Computed values

Calculations on orthorhombic AgAlS$_{2}$ (010) (Pna2$_{1}$) with r2SCAN yield a r2SCAN E$_{ads}$(H$_{2}$, molecular) of -0.09 eV. With r2SCAN, we obtain for tetragonal Sc$_{5}$Ge$_{2}$S$_{3}$ (001) (I4/mmm) a r2SCAN E$_{ads}$(H$_{2}$, molecular) of -0.10 eV. Calculations on tetragonal Pd$_{8}$AsS (100) (P$\bar{4}$) with r2SCAN yield a r2SCAN E$_{ads}$(H$_{2}$, molecular) of -0.43 eV. With r2SCAN, we obtain for orthorhombic MgNiAs (210) (Pnma) a r2SCAN E$_{ads}$(H$_{2}$, molecular) of -0.14 eV.